Computed values

Be2MgP2 (space group P-3m1, #164)
functional: r²SCAN, of the electrons alone, at long wavelengths
index of refraction: 2.938
birefringence: 0.024

CaZn(SCN)4 (space group P-1)
functional: r²SCAN, of the electrons alone, at long wavelengths
index of refraction: 1.777
birefringence: 0.408